[rev-vdW-DF2] adatom of fluorine on the (110)-oriented tungsten surface, weakest-bound F at 5.3 atoms/nm² (3/cell), most stable site, others still adsorbed: height of F relative to the top atomic plane of the clean surface = 1.65 angstrom, nearest F–W separation = 2.11 angstrom, distance d_F–F to the nearest neighbouring F of the overlayer = 2.98 angstrom, net Bader charge of F = -0.70 e